In3Al3P4As2 [Cm], neutral Al-on-In antisite (next to 4 P), 36-atom cell, from the pure elements
functional: WC
remark: doubtful: it includes the strain energy of another functional's geometry
E_f: -0.9 eV

LuIn3(111) surface [Pm-3m], 5.2 Å thick film
functional: BLYP
remark: doubtful: it includes the strain energy of another functional's geometry
γ_surf: 0.4 J/m²

α-cristobalite SiO2 [P41212], (101) surface, 8.0 Å film
functional: LDA
mean nearest-neighbour distance: 1.625 angstrom
height difference between the highest and lowest nuclei in the film: 5.244 angstrom
shortest interatomic distance: 1.597 angstrom

GaAl(100) surface [C2/m], 9.5 Å thick film
functional: PBEsol
remark: doubtful
density of electronic states g(E) within roughly 0.2 eV on either side of the Fermi level: 0.449 states/eV per atom

SnSi7C8 [Cm], P substituting for C (site 3 of 8), 1 in 16
functional: PBEsol
calculated widest band gap in the vicinity of the Fermi level: 0.776 eV
calculated gap between the highest occupied and lowest unoccupied levels: 0.000 eV

hafnia(100) surface [P42/nmc], 7.2 Å thick film
functional: LDA
calculated band gap: 3.7 eV
measured: bulk HfO2 (amorphous): band gap = 5.7 eV (electron energy loss spectroscopy)

Hf2TiCN2 [P3m1], Si substituting for C, 1 in 4
functional: r2SCAN
a-axis lattice constant: 3.234 angstrom
cell length c: 7.769 angstrom
average distance from the dopant site to its 6 nearest neighbors: 2.409 angstrom
lattice volume change on a per-atom basis: 4.799 %

lithium indium telluride [P3m1], neutral antisite In on the Te sublattice (InTe) (next to 3 In and 1 Li), supercell of 36 atoms
functional: PBEsol
calculated gap between the highest occupied and lowest unoccupied levels: 0.000 eV